DFT results

rev-vdW-DF2 gives a freestanding sheet of Sb2SeTe2 [Cm, monoclinic] (1 layer thick) a formation energy of -0.11 eV per atom. PW91 gives a freestanding sheet of GeBi2Te4 [R-3m, rhombohedral] (2-layer-thick film) an electron affinity of 4.25 eV. LDA predicts that a (10-10) film of CsY (about 8 Å thick) has a work function of 2.46 eV. SevenNet-l3i5 (machine-learned potential) predicts that Zr3Cu4Pb2 [P-62m, hexagonal] has a volume of 18.7 Å³ per atom. r2SCAN gives Al substituting for Ni (site 2 of 3) in VCo4Ni3Si4 [Pm] (1 in 6) a density of states within about 0.4 eV of the Fermi level of 0.696 states/eV per atom. PBE predicts that alpha-PbO2-type SnO2(100) surface [Pbcn, orthorhombic] (film 7.1 angstroms in thickness) has an electron affinity of 6.44 eV. Experimentally, SnO2 (P42/mnm) has an electron affinity of 4.8 eV. PBEsol predicts that Cd2Zn2S3Se [P3m1, trigonal] has a calculated widest gap near the Fermi level of 0.773 eV and a calculated gap between filled and empty levels of 0.773 eV. MACE-MPA-0 (machine-learned potential) gives TaNbGa6(110) surface [Cmme, orthorhombic] (film 4.6 angstroms in thickness) a surface energy of 1.04 J/m².